formula & space group & system & theory & calculated band gap [eV] \\
\hline
thallium iodide (TlI) & - & (110)-oriented film, t ≈ 15 Å, outermost Tl atoms replaced with In & HSE06@PBE & 1.43 \\
Si2GeN4 & P21/m & (010) surface, 7.4 Å film & DFT-LDA & 1.01 \\